DFT results

Compound  Symmetry  Method  DOS(E_F) [per eV per atom]
TiTa5W2 intermetallic  I4/mmm  r2SCAN  1.18